Simulation summary

| Formula | Symmetry | expt. | Method | Computed energy gap [eV] |
|---|---|---|---|---|
| Al15V3W22O96 (aluminum vanadium tungsten oxide) | P1 | - | HSE06 | 1.2 |
| PbLu15Ti16O56 | Cm | - | HSE06 | 2.8 |
| PN2H | P212121 | - | r2SCAN | 5.4 |
| Pt4Al | P4/m | - | PBEsol | 0.0 |
| RbKLi2O2 (rubidium potassium lithium oxide) | C2/m | - | HSE06 | 4.1 |
| BC2N | R3m | BC2N (phase not stated): band gap 2.0 eV | HSE06 with spin-orbit coupling | 5.0 |
| Mg6AsPN2 | Imm2 | - | G0W0 with spin-orbit coupling | 2.7 |
| SrB5C2N2H3 | Cmc2_1 | - | evGW0 | 3.1 |
| Lu2Be2SiO7 | P-42_1m | - | G0W0 with spin-orbit coupling | 7.7 |
| Cs2Rb3Na2Ag8V5O20 | I-42m | - | r2SCAN+rVV10 | 1.9 |
| Cs2Hg3C22 | Cmcm | - | r2SCAN | 0.0 |
| CsZr2As2N | I4/mmm | - | HSE06 | 0.3 |